* GaSb (F-43m, cubic), under [110] uniaxial compressive stress: PBEsol (remark: not checked against measurements) ideal compressive strength σc (first local maximum in true stress) 12.3 GPa, compressive engineering strain at peak stress 14 %